Calculated properties

| crystal | functional | result |
|---|---|---|
| F4̄3m aluminum phosphide (110)/R3̄m silver indium oxide (011̄2) junction | r2SCAN+rVV10 with HSE06 band edges | valence offset (film less substrate) 0.82 eV; conduction offset (film less substrate) 1.46 eV |
| R3̄m NaScO₂(101̄4)/P6₃/mmc manganese telluride (101̄0) junction | r2SCAN+rVV10 with HSE06 band edges | valence offset (film less substrate) -0.75 eV; conduction offset (film less substrate) 3.97 eV |
| P4₂/mnm titanium dioxide (101)/Cmcm BaPdS₂(010) junction | r2SCAN+rVV10 with HSE06 band edges | valence offset (film less substrate) -2.10 eV; conduction offset (film less substrate) 0.08 eV |
| Fm3̄m nickel oxide (100)/I4₁/amd BaCu₂O₂(001) junction | r2SCAN+rVV10 with HSE06 band edges | valence offset (film less substrate) -0.38 eV; conduction offset (film less substrate) 1.66 eV |
| Pm3̄m Ca₃SnO(110)/P2₁/c arsenic triselenide (010) junction | r2SCAN+rVV10 with HSE06 band edges | valence offset (film less substrate) 1.66 eV; conduction offset (film less substrate) -0.07 eV |
| Pnma germanium monosulfide (001)/P4₃2₁2 zinc diphosphide (001) junction | r2SCAN+rVV10 with HSE06 band edges | valence offset (film less substrate) 0.18 eV; conduction offset (film less substrate) -0.26 eV |
| R-3m RbLaS2(10-14) on P4mm PbTiO3(210) | r2SCAN+rVV10 with HSE06 band edges | valence offset (film less substrate) 0.65 eV; conduction offset (film less substrate) 1.22 eV |
| R3m molybdenum disulfide (0001)/R3̄ calcium hexafluoroplatinate (011̄2) junction | r2SCAN+rVV10 with HSE06 band edges | valence offset (film less substrate) 3.19 eV; conduction offset (film less substrate) -0.05 eV |
| P6₃/mmc indium monoselenide (0001)/I4̄2d cadmium germanium arsenide (110) junction | r2SCAN+rVV10 with HSE06 band edges | valence offset (film less substrate) -0.59 eV; conduction offset (film less substrate) 0.08 eV |
| Fm3̄m zirconia(110)/P2₁/m hafnium trisulfide (001) junction | r2SCAN+rVV10 with HSE06 band edges | valence offset (film less substrate) 0.59 eV; conduction offset (film less substrate) 3.65 eV |
| F4̄3m zinc selenide (110)/Ibam silicon diselenide (010) junction | r2SCAN+rVV10 with HSE06 band edges | valence offset (film less substrate) 0.13 eV; conduction offset (film less substrate) -0.19 eV |
| P6₃mc beryllium oxide (112̄0)/I4̄3d bismuth orthosilicate (100) junction | r2SCAN+rVV10 with HSE06 band edges | valence offset (film less substrate) -0.71 eV |